Computed values

crystal; space group; method; result
Cs2NiTe2 (cesium nickel telluride); Immm; HSE; theoretical electronic band gap 1.60 eV
intermetallic Ta3NbSn; C2/c; r²SCAN; density of electronic states at εF 0.76 per eV per atom
intermetallic MgAu2Sn; Cmcm; r²SCAN; density of electronic states at εF 0.32 per eV per atom
SrIrGe; P-6m2; r²SCAN; "Ir 5d PDOS per atom integrated over occupied states 8.3; occupied Ir 5d band centre relative to EF -2.55 eV; Ge 4s PDOS per atom integrated over occupied states 1.6; occupied Ge 4s band centre relative to EF -9.15 eV; Ge 4p PDOS per atom integrated over occupied states 3.1; occupied Ge 4p band centre relative to EF -3.34 eV"
Mg3Pd2Ag3; P-62m; r²SCAN; ρλ product along the least favorable axis 12.9 ×10⁻¹⁶ Ω m²
intermetallic LuNiGa; Pnma; r²SCAN; "interband part of Im ε(ω) at a photon energy of 3 eV 12; interband part of Im ε(ω) at a photon energy of 5 eV 7.7"
Sc5SnTe5 (scandium tin telluride); C2/m; r2SCAN+rVV10; "Sn-site Vzz 3.09 ×10²¹ V/m²; tin electric field gradient (EFG) asymmetry parameter 0.19"
InAl2N3 (indium aluminum nitride); Cc; r2SCAN shifted to the HSE06 gap; "energy at which direct absorption first reaches 1 per micrometre 3.33 eV; theoretical E_onset − Eg 0.11 eV; energy at which direct absorption first reaches 10 per micrometre 4.10 eV; coefficient of direct absorption for 589 nm light 0.00 per μm; ideal PCE at 0.5 μm absorber thickness (direct transitions only) 2.1 %"
Na3AgU2Se6; C2/m; r2SCAN+rVV10; "plasma frequency ωp 0.38 eV; rms Fermi velocity ⟨v_F²⟩^(1/2) 1.09 ×10⁵ m/s; λ × ρ0 390 ×10⁻¹⁶ Ω m²; minimum unscreened plasma frequency 0.12 eV; largest principal plasma frequency 0.47 eV; ρλ along the most favorable axis 261 ×10⁻¹⁶ Ω m²"
ordered Ta0.6Nb0.4; I4/mmm; r²SCAN; "Ta 5d PDOS per atom integrated over occupied states 4.0; occupied Ta 5d band centre relative to EF -1.67 eV; Nb 4d PDOS per atom integrated over occupied states 4.3; occupied Nb 4d band centre relative to EF -1.69 eV"
intermetallic Y2Zr3Ga4; P2_1/c; r²SCAN; formation enthalpy -0.68 eV per atom
InSb-IV; Cmcm; r2SCAN+rVV10; occupied Sb 5p band centre relative to EF -2.94 eV